Calculated properties

With r2SCAN meta-GGA, we obtain for an O atom (bonded to 1 In, 1 Ga and 1 Zn; 2.79 Å from the defect) at an O vacancy holding one H (charge +1; as H on metal; the missing O was bonded to 2 Ga and 1 Zn; nearest metals Ga at 1.8 Å, Ga at 2.0 Å, Zn at 2.7 Å, Zn at 2.9 Å and Zn at 3.2 Å) in amorphous InGaZnO4 (cooled at 3 K/ps) (remark: not checked against measurements; a learned potential made the glass; without the cell's charged background, about 0.2 eV higher per unit of positive charge; with the core hole its sign may differ) an initial-state O 1s core-level shift (CLS) from the mean O binding energy in the defect-free film of -0.21 eV and an O 1s binding energy shift in the initial-state approximation, relative to the same atom without the defect of 0.14 eV.